Crystal & Symmetry & Case & Functional & Remark & Energy of substitution [eV] \\
\hline
ordered Hg0.25Zn0.75Se0.75Te0.25 & P3m1 & bromine-on-tellurium substitution, site fraction 1/4 & vdW-DF2 & doubtful: it includes the strain energy of another functional's geometry & -1.01 \\
ordered KTe0.5S1.5 & P21/c & selenium-on-tellurium substitution, site fraction 1/4 & GAM & - & 0.65 \\
Sn2ScBa3O9 & P-3m1 & sulfur-on-oxygen substitution (next to 2 Sn), site fraction 1/18 & SevenNet-0 (machine-learned potential) & - & 2.38 \\
Cu3PS2Se2 & Pmn21 & iodine-on-selenium substitution (site 1 of 2), site fraction 1/8 & DFT (PBEsol) & - & 0.87 \\